Q: What does DFT (PBE) give for NiAg in No. 187 (remark: doubtful)?
A: The net magnetic moment μ is 0.09 μB per atom.

Q: What does DFT (PBEsol) give for InMnH₃ in No. 160?
A: The net magnetic moment μ is 0.20 μB per atom.

Task: estimate the DFT (PBEsol) result for RuCo₃ in No. 166 (-3% biaxial strain parallel to (0001), zero out-of-plane strain).
Answer: net magnetic moment μ 0.95 μB per atom

Q: What does PBE+U give for CsSi₃VO₉ in No. 188?
A: The net magnetic moment μ is 0.00 μB per atom.

Task: estimate the AM05 result for MnP-type iron monophosphide in No. 62.
Answer: net magnetic moment μ 0.00 μB per atom

Task: estimate the DFT (PBE) result for SrRuO₃ (SRO) in No. 140 (P = 5 GPa) (remark: doubtful: the run may have ended in a false, metastable or unconverged electronic or spin state).
Answer: net magnetic moment μ 0.00 μB per atom
In experiments on SrRuO3 (orthorhombic) at ambient pressure, the saturation moment per atom is 0.28 μB (low temperature).

Task: estimate the DFT (PBE) result for Nd₂CuO₄ (neodymium cuprate) in No. 139.
Answer: net magnetic moment μ 0.81 μB per atom

Q: What does DFT (PBEsol) give for CsCl-type ErZn (uniaxial strain ε = -1% along [110])?
A: The net magnetic moment μ is 1.19 μB per atom.